Computed values

According to DFT-LDA, half-Heusler FeTiSb (compare: mixture) has a V_LDA of 16.31 Å3/atom, an energy of formation ΔEf (DFT-LDA) of -0.410 eV atom⁻¹ and a LDA max. site moment of 0.55 μ_B. At the optB86b-vdW level, Sb16HF47 (Cm, #8) (no spin) shows a density of 4.61 g/cc.